cubic diamond (carbon), substitutional Sc impurity, net spin 1 μB at charge 0 and 0 μB at charge -1 by HISS (remark: such barriers missed their lab check, and real ones can be far lower) => ΔE_b for h⁺ capture (Marcus), initial charge state -1 2.33 eV
wurtzite gallium(III) nitride (space group P63mc, hexagonal), Ga vacancy adjacent to Be on the Ga site, net spin 2 μB at charge 0 and 3 μB at charge -1 by hybrid DFT (HSE06) (remark: the same atoms are lower as another defect; may be a broken-symmetry spin state; the spin is unsure; the carrier's state changes on the way, so the curve is extrapolated; the carrier changes its orbital on the way; such barriers missed their lab check, and real ones can be far lower) => E_b (Marcus), electron capture, q = 0 1.40 eV
diamond cubic silicon, substitutional S impurity adjacent to a substitutional Pt impurity, net spin 0 μB at charge +2 and 1 μB at charge +1 by DD-r2SCAN (remark: the carrier changes its orbital on the way; such barriers missed their lab check, and real ones can be far lower) => E_b (Marcus), electron capture, q = +2 1.28 eV, height of the crossing point above the initial-state minimum in the configuration coordinate diagram, hole capture at q = +1 0.05 eV, ΔE_b for h⁺ capture (Marcus), initial charge state +1 0.05 eV
4H-silicon carbide (space group P63mc, hexagonal), Al on the C site, on the quasi-cubic site of C, net spin 2 μB at charge +3 and 1 μB at charge +2 by DFT (r2SCAN) (remark: the spin is unsure; the same atoms are lower as another defect; such barriers missed their lab check, and real ones can be far lower) => E_b (Marcus), electron capture, q = +3 2.10 eV, height of the crossing point above the initial-state minimum in the configuration coordinate diagram, hole capture at q = +2 0.00 eV, ΔE_b for h⁺ capture (Marcus), initial charge state +2 0.00 eV
rutile (titania), Hg on the Ti site, net spin 0 μB at charge 0 and 1 μB at charge -1, in a metastable form at charge -1 by DD-r2SCAN (remark: one charge is never the lowest (negative U); the carrier changes its orbital on the way; depends on the cell's size; the host also self-traps holes; from an extrapolated curve; such barriers missed their lab check, and real ones can be far lower) => ΔE_b for h⁺ capture (Marcus), initial charge state -1 2.06 eV
HfZrO4 (HZO) (space group Pc, monoclinic), O vacancy adjacent to Si on the Hf site, on the O site with 2 Hf + 1 Zr neighbours at a mean 2.11 Å, net spin 0 μB at charge +2 and 1 μB at charge +1 by DFT (r2SCAN) (remark: one charge is never the lowest (negative U); the host also self-traps holes; from an extrapolated curve; such barriers missed their lab check, and real ones can be far lower) => ΔE_b for h⁺ capture (Marcus), initial charge state +1 1.14 eV
rhombohedral perovskite LAO, H interstitial, net spin 1 μB at charge 0 and 0 μB at charge -1 by DD-r2SCAN (remark: one charge is never the lowest (negative U); other motions may carry the capture; one vibration describes it poorly; such barriers missed their lab check, and real ones can be far lower) => ΔE_b for h⁺ capture (Marcus), initial charge state -1 0.55 eV
monoclinic hafnia, Sn on the Hf site adjacent to C on the O site, on the O site with 4 Hf neighbours at a mean 2.20 Å, net spin 2 μB at charge 0 and 1 μB at charge -1, in a metastable form at charge 0 by DD-r2SCAN (remark: one charge is never the lowest (negative U); such barriers missed their lab check, and real ones can be far lower) => E_b (Marcus), electron capture, q = 0 1.42 eV
alpha-quartz silicon dioxide, H interstitial adjacent to a Si vacancy, net spin 0 μB at charge -1 and 1 μB at charge -2 by hybrid DFT (HSE06) (remark: a lower electronic state was found; one charge is never the lowest (negative U); one vibration describes it poorly; from an extrapolated curve; such barriers missed their lab check, and real ones can be far lower) => E_b (Marcus), electron capture, q = -1 0.03 eV